- Rb2HfBr6 in P-3m1: r²SCAN+rVV10 density 4.70 g/cm³, energy above competing phases 17 meV/atom, cohesive energy 3.76 eV/atom
- Ca2YPt in No. 63: r2SCAN density 5.06 g/cm³, energy above competing phases 77 meV/atom, cohesive energy 4.11 eV/atom, states at Fermi level 0.83 per eV per atom